{"compound": "ordered ZnS0.5Se0.5", "space_group": "R3m, #160", "system": "(11-20)-oriented surface, 4.0 Å slab", "method": "GGA-PBE", "surface energy per unit area [J m-2]": 0.25}